Sc3Ru (Cmcm); r²SCAN; V/N 21.0 Å³ per atom
MgV2Se4 (C2/m); r²SCAN; V/N 20.6 Å³ per atom
Pd8Sn2Bi (Immm); r²SCAN; V/N 17.3 Å³ per atom
Nb5V5Si6 (Pm); r²SCAN; V/N 14.4 Å³ per atom
CsK2PdO2 (Pnnm); r2SCAN+rVV10; V/N 23.7 Å³ per atom
C11H13NO2 (C2); r2SCAN+rVV10; V/N 8.3 Å³ per atom
Ba2AuIn4Ge3 (P-4m2); r²SCAN; V/N 27.0 Å³ per atom
CaMnCoGe2 (I-4m2); r²SCAN; V/N 17.3 Å³ per atom